DFT results

At the r²SCAN on HSE06 geometries level, the H interstitial next to a substitutional Cl impurity at the O site (H(i)–Cl(O)) in monoclinic ZrO2 (charge +1, spin 1/2, on the O site with 3 Zr at a mean 2.09 Å, about C1 symmetry, nucleus: Zr with 7 O at 2.05 to 2.29 Å, 3.17 Å from the atom with the most spin) (remark: hardly checked against measurements for such a metal; this charge is never the stable one; the orbital term is left out, and may be large; the isotropic part lacks core polarization; in a test radical the isotropic part was over 25% off the all-electron value) shows an axial hyperfine parameter b of ⁹¹Zr (defined by A∥ = a + 2b) of -4.97 MHz.

At the DFT-HSE06 level, an O vacancy next to a substitutional La impurity at the Hf site (V(O)–La(Hf)) in ZrHfO4 [Pc] (polar orthorhombic phase, Hf and Zr in alternate (001) planes, charge +2, spin 1/2, on the O site with 2 Hf and 1 Zr at a mean 2.11 Å, about C1 symmetry, nucleus: Zr with 7 O at 2.03 to 2.28 Å, 2.28 Å from the atom with the most spin) (remark: the defect's images may have set the spin's place; the isotropic part lacks core polarization) shows an axial hyperfine parameter b of ⁹¹Zr (defined by A∥ = a + 2b) of -0.52 MHz.